OH-terminated amorphous SiO2 (4.1 OH nm⁻²), reaction O-H* + Ru(chd)(CO)3 → O-Ru(CO)3(chd·H)* (Ru(chd)(CO)3 = tricarbonyl(1,3-cyclohexadiene)ruthenium) at a full inhibitor layer of bis(dimethylamino)dimethylsilane (bound by SiMe2(NMe2)2 + H* → SiC4H12N* + C2H7N; 2.1 per nm²), less one molecule per cell,, cell footprint 1.45 nm² by ωB97M-V//r2SCAN+rVV10 (remark: not checked against measurements; an unconfirmed saddle; one patch of a glass that a learned potential made; the reference layer relaxed to a lower form; the slab has a lower form) → transition-state energy (relative to the separated reactants) 0.84 eV, activation barrier (from the adsorbed state) 1.61 eV, shift of the transition-state energy by the inhibitor (inhibited less uninhibited surface, each at its best site) 0.94 eV